## monoclinic SrCa2RhO6 (strontium calcium rhodium oxide) (P21/c)
r2SCAN meta-GGA results
elastic stiffness constant C44: 44.4 GPa
elastic stiffness constant C55: 56.6 GPa
elastic stiffness constant C66: 48.4 GPa
elastic stiffness constant C15: -3.1 GPa
elastic stiffness constant C25: -11.7 GPa
elastic stiffness constant C35: 15.1 GPa